Calculated properties

compound, symmetry, case, method, result, measured
KCo₂P₂, I4/mmm, -, SevenNet-0 (machine-learned potential), lowest Γ-point phonon frequency excluding acoustic modes (imaginary reported as negative) 68.22 cm^-1, -
M'-YTaO₄, P2/c, -0.5% (010) biaxial strain, PBEsol, lowest Γ-point phonon frequency excluding acoustic modes (imaginary reported as negative) 119.6 cm^-1; average electronic part of the relative permittivity 4.695; static refractive index n(0) averaged over directions 2.167, -
NaLiBe2Sb2, P-3m1, -, PET-OMAD-S (machine-learned potential), lowest Γ-point phonon frequency excluding acoustic modes (imaginary reported as negative) 47.99 cm^-1, -
PdIn2, I4/mcm, +1.6% biaxial strain in the (100) plane, r2SCAN, lowest Γ-point phonon frequency excluding acoustic modes (imaginary reported as negative) 70.39 cm^-1, -
YSc₂Al₂N₅, I4/mmm, -, SevenNet-0 (machine-learned potential), lowest Γ-point phonon frequency excluding acoustic modes (imaginary reported as negative) -226.4 cm^-1, -
Rb₂Na₂HgAs₂, R3̄m, -, LDA, lowest Γ-point phonon frequency excluding acoustic modes (imaginary reported as negative) 29.24 cm^-1, -
HRhO₂, Pmn2₁, -, HSE06+D3(BJ), lowest Γ-point phonon frequency excluding acoustic modes (imaginary reported as negative) 176.5 cm^-1, -
β-BeO, -, uniaxially strained by +4.5% along [100], r2SCAN, lowest Γ-point phonon frequency excluding acoustic modes (imaginary reported as negative) 204.1 cm^-1; average electronic part of the relative permittivity 2.885; static refractive index n(0) averaged over directions 1.699, "unstrained BeO (P63mc): electronic permittivity 2.93 (infrared Lorentz oscillator parameter); unstrained BeO (hexagonal, P63mc): refractive index 1.72 (at 589 nm)"
Mo2CuAl, P4/mmm, on the lattice of Ti2CuAl, HSE06, lowest Γ-point phonon frequency excluding acoustic modes (imaginary reported as negative) 121.1 cm^-1, -
Hg₄ZnS₅, R3m, -, Stillinger-Weber (force field), lowest Γ-point phonon frequency excluding acoustic modes (imaginary reported as negative) 32.58 cm^-1, -
NaTlSe2, P-6m2, -, MACE-MPA-0 (machine-learned potential), lowest Γ-point phonon frequency excluding acoustic modes (imaginary reported as negative) 36.18 cm^-1, -
SrYAl₄, I4̄m2, -, PBEsol, lowest Γ-point phonon frequency excluding acoustic modes (imaginary reported as negative) 101.5 cm^-1, -
Ba₂AgAuAs₂, P6̄m2, -, r2SCAN, lowest Γ-point phonon frequency excluding acoustic modes (imaginary reported as negative) 55.82 cm^-1, -
Y₃NiGa₃Si₂, P6̄2m, -, SevenNet-0 (machine-learned potential), lowest Γ-point phonon frequency excluding acoustic modes (imaginary reported as negative) 78.78 cm^-1, -
TaNb₂Mn₃, P4/mmm, -, r2SCAN, lowest Γ-point phonon frequency excluding acoustic modes (imaginary reported as negative) 93.25 cm^-1, -
Zr₂HfNbSe₈, C2/m, -1% (100) biaxial strain, rVV10, lowest Γ-point phonon frequency excluding acoustic modes (imaginary reported as negative) 59.90 cm^-1, -
Mo2Pb3Sb, Fmm2, on the lattice of Mo2Sn3Sb, r2SCAN, lowest Γ-point phonon frequency excluding acoustic modes (imaginary reported as negative) 77.96 cm^-1, -
Rb₂Li₄PSb, Pmm2, -, HISS+SOC, lowest Γ-point phonon frequency excluding acoustic modes (imaginary reported as negative) 38.37 cm^-1, -
RuRh2Pt, I-4m2, +0.5% uniaxial strain along [001], PBEsol, lowest Γ-point phonon frequency excluding acoustic modes (imaginary reported as negative) 163.4 cm^-1, -
CaCu₄P₂, R3̄m, -, r2SCAN, lowest Γ-point phonon frequency excluding acoustic modes (imaginary reported as negative) 78.70 cm^-1, -
Be₂Mg₂Se₃Te, R3m, -, PBEsol, lowest Γ-point phonon frequency excluding acoustic modes (imaginary reported as negative) 21.48 cm^-1, -
Ba₂LaTaSe₆, R3̄, -, vdW-DF2, lowest Γ-point phonon frequency excluding acoustic modes (imaginary reported as negative) 12.95 cm^-1, -
La₃InS, Pm3̄m, -, r2SCAN, lowest Γ-point phonon frequency excluding acoustic modes (imaginary reported as negative) 37.05 cm^-1, -
Ta₂Pd, I4/mmm, -, HSE12s, lowest Γ-point phonon frequency excluding acoustic modes (imaginary reported as negative) 92.02 cm^-1, -